First-principles data

compound; space group; functional; B0 [GPa]
Pb4TeSe3; Pm-3m; rev-vdW-DF2; 47